Simulation summary

| formula | space group | method | calculated band gap [eV] |
|---|---|---|---|
| CdZnO2 | I-42d | DFT-HSE06 | 1.48 |